When an ultrathin sheet of HfS4V is calculated with MS2, the net magnetization is 0.17 μB/atom.
We ran vdW-DF-C09 on W2SSe3 (space group P-3m1) (remark: doubtful: it includes the strain energy of another functional's geometry) and found that its configurational energy (P3m1 ordering taken as zero) is 0.758 meV per atom.
When SrC2N2Se2 (space group C2/c) is calculated with PET-OMAD-S (machine-learned potential), the average volume per atom is 20.1 A^3/atom.
We ran PBE on HfTiBr8 (space group P2) (remark: doubtful) and found that its hole effective mass mh* harmonically averaged over directions is 1.334 mₑ.
We ran PET-MAD-S 1.6 (machine-learned potential) on Al3CuNb2Ru4 (space group Amm2) and found that its average volume per atom is 14.4 A^3/atom.
We ran r2SCAN on anhydrite II (CaO4S) (+0.8% uniaxial strain along [100]) (remark: doubtful) and found that its hole effective mass mh* harmonically averaged over directions is 3.801 mₑ.
When Ba2LaTaO6 (space group C2/m) is calculated with PBE, the formation energy per atom is -3.07 eV/atom.
We ran PBE on O6PbRu2Sr (space group Imm2) and found that its density of states within about 0.2 eV of the Fermi energy is 0.415 states/eV per atom, its spin polarisation in the vicinity of the Fermi level is -38.97 % and its largest on-site spin moment is 1.009 μ_B.
When a sheet of ZrTe2 (-0.75% biaxial strain in its plane) is calculated with PBEsol, the average nearest-neighbor distance is 2.877 Å, the distance between the outermost atomic planes is 3.658 Å, the shortest bond length from Zr to its first coordination sphere is 2.877 Å and the longest Zr–X distance (X = first-shell neighbor) is 2.877 Å.
We ran PBE on HfZr2Nb2N5 (space group Cm) (+3% uniaxial strain along [010]) and found that its calculated band gap is 0.00 eV.
We ran PBE on S3W (space group P4/nmm) and found that its formation energy per atom is -0.09 eV/atom.
We ran PW91 on diamond-structure Pb and found that its density of states within about 0.2 eV of the Fermi energy is 0.301 states/eV per atom and its average Fermi velocity is 7.716 10⁵ m/s.
We ran PBE on ZnAg3 (space group Cmmm) and found that its density of states within about 0.2 eV of the Fermi energy is 0.230 states/eV per atom and its average Fermi velocity is 11.43 10⁵ m/s.
When Ba2Hf2Bi3Br3 (space group P-6m2) is calculated with PET-OMat-S (machine-learned potential), the lowest optical phonon frequency at Γ (imaginary shown as negative) is -34.89 cm⁻¹.
When Ag3I4Na (space group P-43m) is calculated with r2SCAN+D3(BJ), the average volume per atom is 36.9 A^3/atom.
We ran PBEsol on ordered Ga0.5Al0.5N (space group P3m1) (P3m1 order with 12% unlike pairs) and found that its calculated density is 4.745 g/cm3, its average nearest-neighbor distance is 1.912 Å, its a-axis length is 3.147 Å and its lattice constant c is 20.35 Å.
When Ga3N2P (space group Imm2) is calculated with PET-OMat-S (machine-learned potential), the formation energy per atom is -0.33 eV/atom.
We ran optB88-vdW on Ca5O6Zn (space group P-6m2) and found that its me* is 0.52 mₑ.
When Sc3V3Bi2 (space group Amm2) is calculated with PET-OMat-S (machine-learned potential), the formation energy per atom is 0.06 eV/atom.
When Hf2O9Sr3Zr (space group P4/mmm) (-1.5% biaxial strain in the (001) plane) is calculated with PET-MAD-S 1.6 (machine-learned potential), the strain energy Es is 8.209 meV per atom and the direction-averaged in-plane stress σip (positive for tension) is -6.422 GPa.
When ordered Si0.125Ge0.875 (space group Cm) (at 1 GPa) is calculated with PBE, the density of states within about 0.2 eV of the Fermi energy is 0.023 states/eV per atom.
We ran r2SCAN on ScTa (space group P-3m1) and found that its calculated band gap is 0.00 eV.
We ran Stillinger-Weber (force field) on an ultrathin sheet of MoTe2 (+0.8% uniaxial strain in its plane, at right angles to a shortest lattice vector) (remark: without LO-TO splitting) and found that its maximum zone-center phonon frequency (no LO-TO splitting) is 331 cm⁻¹.
We ran HSE06+D3(BJ) on C2GePb (space group P-4m2) (on the lattice of PbSiC2) and found that its calculated band gap is 1.81 eV.